Simulation summary

WMoSi4 (Cmmm), (010) surface, 15.6 Å film / DFT-PBEsol / average nearest-neighbor distance 2.559 Å / distance between the top and bottom atomic planes of the slab 14.16 Å / minimum interatomic distance 2.503 Å
AuCuSn2 (P-3m1), (10-10) surface, 11.2 Å film / DFT-PBE / average nearest-neighbor distance 2.693 Å / distance between the top and bottom atomic planes of the slab 9.563 Å / minimum interatomic distance 2.667 Å
AuGaS2 (R3m), nanosheet, 4 ML / PBE+D3(BJ) / average nearest-neighbor distance 2.358 Å / height difference Δz between the highest and lowest atoms 22.13 Å / mean interlayer spacing ⟨d⟩ 6.263 Å
W2GeSi3 (Amm2), (010) surface, 6.9 Å film / DFT-PBE / average nearest-neighbor distance 2.546 Å / distance between the top and bottom atomic planes of the slab 5.192 Å / minimum interatomic distance 2.480 Å
AgCuS2 (010) surface (P2_1/c), slab thickness = 9.5 Å / DFT-PBE / average nearest-neighbor distance 2.292 Å / distance between the top and bottom atomic planes of the slab 7.692 Å / minimum interatomic distance 2.183 Å
AlAs, (110)-oriented film, ~8 Å thick, outermost As replaced by N / DFT-PBEsol / average nearest-neighbor distance 2.064 Å / height difference Δz between the highest and lowest atoms 4.594 Å / distance from a substituted site to the nearest host atom in the film 1.859 Å
GeBi2Te4 (R3m), nanosheet, 2 ML / rVV10 / average nearest-neighbor distance 3.069 Å / height difference Δz between the highest and lowest atoms 25.67 Å / mean interlayer spacing ⟨d⟩ 14.24 Å
Hf4ZrC5 (100) surface (C2/m), slab thickness = 4.7 Å / DFT-PBEsol / average nearest-neighbor distance 2.142 Å / distance between the top and bottom atomic planes of the slab 3.393 Å / minimum interatomic distance 2.125 Å
RuFeCoSi (110) surface (F-43m), slab thickness = 4.0 Å / DFT (LDA) / average nearest-neighbor distance 2.369 Å / distance between the top and bottom atomic planes of the slab 2.075 Å / minimum interatomic distance 2.359 Å
Fe3PtPd2 (110) surface (P4/mmm), slab thickness = 5.8 Å / DFT-PBE / average nearest-neighbor distance 2.628 Å / distance between the top and bottom atomic planes of the slab 3.873 Å / minimum interatomic distance 2.584 Å
face-centered cubic Pd (110) surface, slab thickness = 21.9 Å / DFT-PBEsol / average nearest-neighbor distance 2.712 Å / distance between the top and bottom atomic planes of the slab 20.39 Å / minimum interatomic distance 2.666 Å
In3NP2 (11-20) surface (P3m1), slab thickness = 5.9 Å / DFT-r2SCAN / average nearest-neighbor distance 2.321 Å / distance between the top and bottom atomic planes of the slab 4.706 Å / minimum interatomic distance 2.073 Å
WMoSe4 (Pmmn), nanosheet, 1-layer / rev-vdW-DF2 / average nearest-neighbor distance 2.538 Å / height difference Δz between the highest and lowest atoms 3.356 Å / unit-cell edge length a 3.300 Å / lattice parameter b 5.716 Å
MgSnAs2 (11-20) surface (R3m), slab thickness = 6.4 Å / DFT-PBEsol / average nearest-neighbor distance 2.553 Å / distance between the top and bottom atomic planes of the slab 4.961 Å / minimum interatomic distance 2.495 Å
HgZnSSe (11-20) surface (R3m), slab thickness = 6.1 Å / DFT-PBEsol / average nearest-neighbor distance 2.358 Å / distance between the top and bottom atomic planes of the slab 4.465 Å / minimum interatomic distance 2.251 Å
PdPtTe2 (11-20) surface (R3m), slab thickness = 4.0 Å / DFT-PBE / average nearest-neighbor distance 2.564 Å / distance between the top and bottom atomic planes of the slab 3.754 Å / minimum interatomic distance 2.539 Å
PbGe5 (110) surface (C2/m), slab thickness = 8.0 Å / DFT-PBE / average nearest-neighbor distance 2.585 Å / distance between the top and bottom atomic planes of the slab 7.243 Å / minimum interatomic distance 2.503 Å
Sc3AlN4 (11-20) surface (R-3m), slab thickness = 4.7 Å / DFT-PBE / average nearest-neighbor distance 2.066 Å / distance between the top and bottom atomic planes of the slab 3.110 Å / minimum interatomic distance 1.898 Å
Bi2O2Te (I4/mmm), (101) surface, 7.6 Å film / DFT-r2SCAN / average nearest-neighbor distance 2.343 Å / distance between the top and bottom atomic planes of the slab 5.894 Å / minimum interatomic distance 2.138 Å
Al3Ag (111) surface (Pm-3m), slab thickness = 9.3 Å / DFT-PBEsol / average nearest-neighbor distance 2.824 Å / distance between the top and bottom atomic planes of the slab 7.128 Å / minimum interatomic distance 2.815 Å
4H-ZnSe (10-10) surface, slab thickness = 6.9 Å / DFT-r2SCAN / average nearest-neighbor distance 2.362 Å / distance between the top and bottom atomic planes of the slab 6.297 Å / minimum interatomic distance 2.305 Å
Mg3SSe2 (P3m1), (11-20) surface, 4.2 Å film / DFT-PBE / average nearest-neighbor distance 2.443 Å / distance between the top and bottom atomic planes of the slab 2.562 Å / minimum interatomic distance 2.374 Å
Ni3Fe (I4/mmm), (100) surface, 7.1 Å film / DFT-PBE / average nearest-neighbor distance 2.447 Å / distance between the top and bottom atomic planes of the slab 5.222 Å / minimum interatomic distance 2.438 Å
Mo3S4Se2 (Cm), nanosheet, 2 ML / PBE+D3(BJ) / average nearest-neighbor distance 2.426 Å / height difference Δz between the highest and lowest atoms 9.694 Å / mean interlayer spacing ⟨d⟩ 6.220 Å